Formula & Case & Functional & Remark & Average bond length for the stretching mode [Å] \\
\hline
α-cristobalite SiO2(101) with 4.9 single silanols per nm² & band of the C-H stretch of CH bonded to two C and Hf (10 modes per cell) at the reacting site after the step O-H* + HfCp2Cl2 → O-Hf(C5H5)2Cl* + HCl, 1.6 nm² cell & PBEsol & the product may have lower forms & 1.091 \\